First-principles data

* amorphous form of InGaZnO$_4$, O atom (bonded to 1 In, 1 Ga and 1 Zn; 2.49 Å from the defect) at interstitial H (charge -1; as a hydroxyl; nearest metals Zn at 2.6 Å, Zn at 2.7 Å, In at 2.7 Å, Ga at 3.1 Å and Ga at 3.3 Å): DFT (r2SCAN) (remark: not checked against measurements; a learned potential made the glass; metals trap two of the electrons, and in HSE06 such forms are almost never as stable as charge +1; includes a lasting rearrangement of the glass; without the cell's charged background, about 0.2 eV higher per unit of positive charge; with the core hole its sign may differ) ΔE$_B$(O 1s, initial state) with respect to the pristine-film O average -0.05 eV, initial-state ΔBE(O 1s) vs. the same atom without the defect -0.01 eV